- Zr2Se3S, atomically thin sheet: MS2 ionization potential 6.03 eV
- GaSe, atomically thin sheet, uniaxial ε = +1.6% along the shortest lattice translation: HSEsol ionization potential 6.41 eV